Q: What does PBEsol give for ScRhAgAu (space group Pmmm)?
A: The K_0 is 160 GPa.